Calculated properties

Within transition-state theory on r2SCAN+rVV10, the reaction Ru(tmm)(CO)3 → Ru(tmm)(CO)2* + CO* (Ru(tmm)(CO)3 = tricarbonyl(trimethylenemethane)ruthenium) at a full inhibitor layer of acetylacetone (enol) (bound by Hacac → C5H7O2* + ½ H2; 2.4 per nm²) on bare Pt(111) (1.67 nm² cell, gas at 10 Pa) (remark: not checked against measurements; a higher saddle may lie on the way; from a constrained structure, not a true saddle; with estimated vibrations) is found to have a log10(A / s⁻¹) for the reaction from the adsorbed state at 250 °C of 11.8 and a lg(k/s⁻¹) for the reaction starting from the adsorbed state, 250 °C of -12.8.

Within transition-state theory on r2SCAN+rVV10, the reaction O-[C4H12NSi]* + Ru(acac)3 → O-Ru(acac)2* + [C4H12NSi]acac (Ru(acac)3 = tris(acetylacetonato)ruthenium) at a full inhibitor layer of bis(dimethylamino)dimethylsilane (bound by SiMe2(NMe2)2 + H* → SiC4H12N* + C2H7N; 2.1 per nm²) on a-SiO$_{2}$ (4.1 OH/nm²) (1.45 nm² cell, gas at 10 Pa) (remark: not checked against measurements; a higher saddle may lie on the way; crowded by its periodic images; one patch of a glass that a learned potential made; the slab has a lower form; with estimated vibrations) is found to have a log10(A / s⁻¹) for the reaction from the adsorbed state at 250 °C of 10.5 and a lg(k/s⁻¹) for the reaction starting from the adsorbed state, 250 °C of -24.3.

Within transition-state theory on r2SCAN+rVV10, the reaction HfCp(NMe2)3 → C11H22HfN3* + H* (by C-H scission; HfCp(NMe2)3 = (cyclopentadienyl)tris(dimethylamido)hafnium) at a full inhibitor layer of butylphosphonic acid (bound by BuPO3H2 → PC4H10O3* + ½ H2; 5.4 per nm²) on bare W(110) (1.48 nm² cell, gas at 10 Pa) (remark: not checked against measurements; a surface atom is drawn up, over an unknown barrier; from a constrained structure, not a true saddle; with estimated vibrations) is found to have a log10(A / s⁻¹) for the reaction from the adsorbed state at 250 °C of 8.2 and a lg(k/s⁻¹) for the reaction starting from the adsorbed state, 250 °C of -88.0.

The reaction HfCp(NMe2)3 → Hf(C5H5)(NMe2)2* + NMe2* (HfCp(NMe2)3 = (cyclopentadienyl)tris(dimethylamido)hafnium) at a full inhibitor layer of butanal (bound by butanal → C4H7O* + ½ H2; 3.8 per nm²), less one molecule per cell, on clean (0001) facet of Ru (1.57 nm² cell, gas at 10 Pa) was studied in transition-state theory on r2SCAN+rVV10 (remark: not checked against measurements; from a constrained structure, not a true saddle; the inhibitors move aside, over an unknown barrier; the top may be a constrained point on the way into the layer; with estimated vibrations), where its log10(A / s⁻¹) for the reaction from the adsorbed state at 250 °C equals 8.4 and its lg(k/s⁻¹) for the reaction starting from the adsorbed state, 250 °C equals -1.8.

Within transition-state theory on r2SCAN+rVV10, the reaction Hf(NMe2)4 → Hf(NMe2)3* + NMe2* (Hf(NMe2)4 = tetrakis(dimethylamido)hafnium) at a full inhibitor layer of diethyl sulfide (bound by Et2S → C4H9S* + ½ H2; 2.7 per nm²), less one molecule per cell, on bare Cu(111) (1.48 nm² cell, gas at 10 Pa) (remark: not checked against measurements; an unconfirmed saddle; the inhibitors move aside, over an unknown barrier; with estimated vibrations) is found to have a log10(A / s⁻¹) for the reaction from the adsorbed state at 250 °C of 9.9 and a lg(k/s⁻¹) for the reaction starting from the adsorbed state, 250 °C of 2.6.

The reaction [C2H3O2]* + Mo(NtBu)2(NMe2)2 → NMe2* + [C2H3O2]Mo(NtBu)2(NMe2) (Mo(NtBu)2(NMe2)2 = bis(tert-butylimido)bis(dimethylamido)molybdenum) at a full inhibitor layer of acetic acid (bound by AcOH + NH2* → C2H3O2* + NH3; 4.3 per nm²), less one molecule per cell, on amorphous Si$_{3}$N$_{4}$ with 4.3×10¹⁴ cm⁻² NH$_{2}$ and 4.3×10¹⁴ cm⁻² NH (1.16 nm² cell, gas at 10 Pa) was studied in transition-state theory on r2SCAN+rVV10 (remark: not checked against measurements; an unconfirmed saddle; its edge-sharing tetrahedra may be unusually reactive; one patch of a glass that a learned potential made; the slab has a lower form; with estimated vibrations), where its log10(A / s⁻¹) for the reaction from the adsorbed state at 250 °C equals 9.3 and its lg(k/s⁻¹) for the reaction starting from the adsorbed state, 250 °C equals -13.1.

The reaction O-[C5H13O2Si]* + HfCl4 → O-HfCl3* + [C5H13O2Si]Cl at a full inhibitor layer of trimethoxy(propyl)silane (bound by Si(nPr)(OMe)3 + H* → SiC5H13O2* + CH4O; 1.6 per nm²) on amorphous Ta2O5 with 4.7 OH per nm² (1.27 nm² cell, gas at 10 Pa) was studied in transition-state theory on r2SCAN+rVV10 (remark: not checked against measurements; one patch of a glass that a learned potential made; the slab has a lower form; with estimated vibrations), where its log10(A / s⁻¹) for the reaction from the adsorbed state at 250 °C equals 13.1 and its lg(k/s⁻¹) for the reaction starting from the adsorbed state, 250 °C equals -4.8.

The reaction WF6 → WF5* + F* at a full inhibitor layer of bis(dimethylamino)dimethylsilane (bound by SiMe2(NMe2)2 + H* → SiC4H12N* + C2H7N; 1.8 per nm²), less one molecule per cell, on a-Al$_{2}$O$_{3}$ (7.2 OH/nm²) (1.11 nm² cell, gas at 10 Pa) was studied in transition-state theory on r2SCAN+rVV10 (remark: not checked against measurements; from a constrained structure, not a true saddle; one patch of a glass that a learned potential made; other bonds change too; the slab has a lower form; the top may be a constrained point on the way into the layer; with estimated vibrations), where its log10(A / s⁻¹) for the reaction from the adsorbed state at 400 °C equals 13.3 and its lg(k/s⁻¹) for the reaction starting from the adsorbed state, 400 °C equals 6.9.